Crystal & System & Functional & Net spin on all the C atoms [electrons] & Net spin on all the Mg atoms [electrons] & Net spin on all the Si atoms [electrons] \\
\hline
4H-silicon carbide & Mg$_{Si}$-C$_{Si}$ associate, 4H, q = -1, S = 1/2, Si(k)–Si(k) sites, approx. C1 symmetry & DD-PBE0 on HSE06 geometries & 0.90 & 0.06 & 0.04 \\